Simulation summary

Crystal & Case & Method & Remark & E$_{rel}$ (reference: AbBcBbA BaAcAaB stacking) [meV per unit cell] & Interlayer distance between facing atomic planes [angstrom] \\
\hline
bilayer of MoSiGeN4 (N-Ge-N-Mo-N-Si-N from the bottom) on MoSiGeN4 (N-Si-N-Mo-N-Ge-N from the bottom) with its upper layer shifted 7/12 of the cell's long diagonal from AbBcBbA AcCbCcA stacking & sites lettered from the bottom, anions in capitals, AbBcBbA BaAcAaB is at 1/3 & r2SCAN+rVV10 & not checked against measurements & 39.59 & 2.955 \\